Computed values

monoclinic ZrO2 (space group P21/c), Zn on Zr's site, charge -1, spin 1/2, about C1 symmetry, nucleus: Zr with 7 O at 2.08 to 2.20 Å, 2.08 Å from the atom with the most spin
functional: DD-PBE0 on HSE06 geometries
remark: this charge is never the stable one; the isotropic part is numerically unsure by about 3 MHz; the isotropic part lacks core polarization
⁹¹Zr isotropic hyperfine coupling constant: 12.6 MHz

bare Ir(111), band of the antisymmetric deformation of CH3 bonded to N (mixed with the umbrella of CH3 bonded to N; the higher in wavenumber of 2 such; 16 modes per cell) at the reacting site after the step Hf(NMe2)4 → Hf(NMe2)3* + NMe2*, 1.0 nm² cell
functional: r²SCAN+rVV10
remark: not checked against measurements; the product may have lower forms
IR intensity per cell from the dynamic dipole normal to the surface: 13 km/mol

SrTiO3 (space group Pm-3m), cleavage on the (110) plane, cubic perovskite structure, a cut that shares one atomic plane's atoms between the two sides, with O outermost on both sides
functional: r2SCAN
remark: not checked against measurements; in r2SCAN the structure is unstable, or nearly so, even before it's strained; may depend on the slab's thickness
work of cleavage into two relaxed (1×1) surfaces: 2.53 J m⁻²

titanium disilicide (space group Fddd, orthorhombic), single additional Cl atom, on the Si sublattice, displacing the host Si, axes ordered a < b < c
functional: r²SCAN + defect scattering theory
remark: not checked against measurements; less reliable, as a host atom has left its site
average residual resistivity per at.% over crystal directions, dilute limit: 20.9 μΩ cm per at.%
specific residual resistivity along the a axis (dilute limit): 16.6 μΩ cm per at.%
dρ_0,b/dc (c → 0): 23.5 μΩ cm per at.%
residual resistivity increase per at.% of defects along [001], dilute limit: 22.6 μΩ cm per at.%

additional Cl atom in a-Ta4N5, mean across supercells, equilibrium occupancy θ = 0.5 at the most stable site, ideal Cl2 gas
functional: RPBE on rescaled r²SCAN geometries
remark: not checked against measurements; a most stable site has a host atom moved to another place, and a lower one may have been missed; a cell of the glass isn't fully settled; a learned potential made the glass
base-10 logarithm of the gas pressure in bar at 25 °C: -7.4
base-10 logarithm of the gas pressure in bar at 100 °C: -4.0
base-10 logarithm of the gas pressure in bar at 400 °C: 1.8

the gas-phase protolysis SiH3N(CH3)2 + (CH3)3CNH2 → SiH2(N(CH3)2)(NHC(CH3)3) + H2
functional: ωB97M-V//ωB97X-D3(BJ)
remark: this method missed its lab check on activation energies
ΔH‡(298 K) relative to separated reactants on the singlet surface: 133.2 kJ mol⁻¹

the reaction Ru(CH2CHCH2)2(cod)* → Ru(cyclo[CCH2CH2CHCHCH2CH2CH])(CH2CHCH2)2* + H* on Ru(0001) precovered with 10.1 H per nm², 1.59 nm² cell, cod: 1,5-cyclooctadiene
functional: rev-vdW-DF2
remark: the search may have missed a lower arrangement of the layer
r(C···H) of the scissile bond in the transition structure: 1.65 Å
TS imaginary mode frequency with a frozen slab (absolute value): 876 cm-1
net atomic Bader charges summed over the adsorbate in the transition state: -0.26 e
E_ZPE(TS) − E_ZPE(IS): -0.25 eV

α-alumina (space group R-3c, rhombohedral), chlorine dopant on an oxygen site complexed with a gallium dopant on an aluminum site, charge +2, spin 1/2, about C1 symmetry, nucleus: Al with 6 O at 1.83 to 1.98 Å, 1.94 Å from the atom with the most spin
functional: r²SCAN on HSE06 geometries
remark: the isotropic part lacks core polarization
isotropic hyperfine parameter a for ²⁷Al: -13.0 MHz
axial part b of the aluminum-27 hyperfine interaction (A∥ = A_iso + 2b): 0.67 MHz